DFT results

According to PBEsol on r2SCAN+rVV10 geometries, an m-Hf<sub>0.5</sub>Zr<sub>0.5</sub>O<sub>2</sub> (010) slab in vacuum (P21/c, 6 cation layers) (layered Hf/Zr ordering, 2 adsorbed HCl per face, 27 Å² surface cell) (remark: not checked against measurements; sensitive to the arrangement of H) has an abs. face-to-face vacuum-level offset of 0.00 eV.
At the LDA on r2SCAN+rVV10 geometries level, a free-standing HfO<sub>2</sub> slab (parent phase: polar orthorhombic Pca21, orientation: (010), cation layers: 6) (polarization along c, NH substituted for O on both surfaces, 1 per surface per 26 Å² cell) (remark: not checked against measurements; sensitive to the arrangement of H) shows an abs. face-to-face vacuum-level offset of 0.00 eV.
At the r2SCAN on r2SCAN+rVV10 geometries level, an m-ZrO<sub>2</sub> (-111) slab in vacuum (P21/c, 5 cation layers) (H<sub>2</sub>O adsorbed on both faces, 4 per 44 Å² on each) (remark: not checked against measurements; some molecules are loosely bound and turn easily; sensitive to the arrangement of H) shows an abs. face-to-face vacuum-level offset of 0.00 eV.